Y4TeSSe4 (Cm) / DFT (PBEsol) / ΔE$_{mix}$ vs. C2/m Y$_2$SSe$_2$ and C2/m Y$_2$TeSe$_2$: -1.716 meV/atom